First-principles data

Formula & Functional & log10 of the forward rate constant in s⁻¹ at 200 °C & log10 of the forward rate constant in s⁻¹ at 300 °C & log10 of the forward rate constant in s⁻¹ at 400 °C & log10 of the site-normalized backward rate constant in s⁻¹ at unit coverages, 300 °C \\
\hline
the reaction CHCHCHC(CH)CHC* → CCHCHC(CH)CHC* + H* on Rh(111) & harmonic transition-state theory on RPBE//rev-vdW-DF2 & 9.2 & 9.9 & 10.5 & 8.1 \\